With r2SCAN on r2SCAN+rVV10 geometries, we obtain for a free-standing (010) slab of nonpolar orthorhombic (Pbcn) HfO2 with 6 cation layers (indexed with a = 4.9 Å, b = 5.7 Å, c = 5.2 Å, coverage of 1 H2O per 25 Å² on each surface) (remark: the same calculation in r2SCAN+rVV10 missed its lab check; it may have no barrier to the lower form; only metastable) a surface energy (mean of both faces, relative to the crystal and free H2O at 0 K) of 0.65 J m-2 and a total-energy change on adsorption per H2O added to the pristine slab (negative if stabilizing) of -1.411 eV.
Calculations on a (113)-oriented TiN surface in Fm-3m, #225 (unreconstructed step, vicinal (111) with Ti-terminated terraces, lowest-energy edge in PBEsol at midway chemical potentials, least-coordinated atom N (3 neighbours), 1.3 extra N atoms per period compared with bulk and terraces) with RPBE on rescaled PBEsol geometries (remark: not checked against measurements) yield a surface energy (chemical potentials midway between the pure elements' limits) of 1.94 J m-2.
With one-shot HSE06 on r2SCAN+rVV10 orbitals and geometries, we obtain for a freestanding (101)-oriented tetragonal ZrO2 (P42/nmc) thin film with a thickness of 5 cation layers (indices referred to a 3.6 × 3.6 × 5.2 Å cell, 4 O adsorbed as peroxide per 45 Å² surface cell on each side) (remark: not checked against measurements; it may have no barrier to the lower form; only metastable) a surface energy (mean of both faces, relative to the crystal and free O2 at 0 K) of 2.10 J m-2, a formation energy relative to monoclinic P21/c bulk and gas-phase O2 at 0 K of 692.8 meV per cation, a chemisorption energy per O from O2 as a peroxo species on the bare film (negative when favoured) of 0.667 eV and a change in ionization potential relative to the bare film (from the bulk VBM, averaged over both surfaces) of 0.38 eV.
With PBEsol on r2SCAN+rVV10 geometries, we obtain for a free-standing (111) slab of nonpolar orthorhombic (Pbcn) Hf0.5Zr0.5O2 with 5 cation layers (cations ordered in alternating Hf and Zr planes, 1 HF added to each face of the 48 Å² surface cell, Miller indices for a 4.9 × 5.7 × 5.2 Å cell) (remark: not checked against measurements; it may have no barrier to the lower form; only metastable) a surface energy (mean of both faces, relative to the crystal and free HF at 0 K) of 0.52 J m-2 and a formation energy relative to monoclinic P21/c bulk and gas-phase HF at 0 K of 304.4 meV per cation.
Calculations on a free-standing (110) film of 4 cation layers cut from rutile (P42/mnm) GeO2 (2×1 cell, with 2 NH3 taken up on each face per 36 Å² cell) with one-shot HSE06 on r2SCAN+rVV10 orbitals and geometries (remark: not checked against measurements) yield a surface energy (mean of both faces, relative to the crystal and free NH3 at 0 K) of -0.08 J m-2, an energy relative to bulk rutile (P42/mnm) and isolated NH3 at 0 K of -21.2 meV per cation and a total-energy change on adsorption per NH3 added to the pristine slab (negative if stabilizing) of -1.232 eV.
Calculations on a suspended 4-cation-layer-thick TiO2 membrane cut parallel to the (101) plane of anatase (I41/amd) (2×1 cell with per-face substitution 1 × (3 O ⟶ 2 N), 39 Å² cell area) with one-shot HSE06 on r2SCAN+rVV10 orbitals and geometries (remark: not checked against measurements) yield a surface energy (mean of both faces, relative to the crystal and free NH3 and H2O at 0 K) of 2.52 J m-2, a ΔE_rxn for the bare film reacting with NH3 to release H2O, per 3 O exchanged for 2 N (negative = exothermic) of 4.693 eV and a change in ionization potential relative to the bare film (from the bulk VBM, averaged over both surfaces) of -0.96 eV.
Calculations on a (553)-oriented Pt surface in Fm-3m, #225 (non-reconstructed, misoriented from the (111) plane) with LDA on rescaled PBEsol geometries (remark: not checked against measurements) yield a surface energy of 2.14 J m-2. Measurements on Pt (Fm-3m) find a mean surface energy of 2.28 J/m² (solid at melting point).
With r2SCAN+rVV10 on rescaled PBEsol geometries, we obtain for a (30-34)-oriented Co surface in P63/mmc, #194 (miscut from (10-11), no reconstruction, short first interlayer spacing on the terrace, second-lowest-energy step-edge termination (PBEsol), minimum coordination number 7 at Co) (remark: not checked against measurements; a single point with large forces left, so relaxing it would change the energy) a surface energy of 2.94 J m-2. When Co (phase not stated) is measured, the mean surface energy is 1.95 J/m² (at melting point).